Computed values

Q: What does DFT-PBEsol give for RuCuZn<sub>2</sub> in P4/mmm?
A: The lowest zone-centre optic mode frequency (negative when imaginary) is 120.2 cm-1, the ρ<sub>ph</sub>(300 K) in the ab plane is 6.461 μΩ·cm, the phonon-limited electrical resistivity ρ<sub>c</sub> at room temperature is 11.92 μΩ·cm, the total EPC strength λ is 0.155 and the conduction-electron mean free path at room temperature is 17.33 nm.

Q: What does PET-OMat-S (machine-learned potential) give for Ca2PdZn2 in Immm?
A: The lowest zone-centre optic mode frequency (negative when imaginary) is 61.77 cm-1.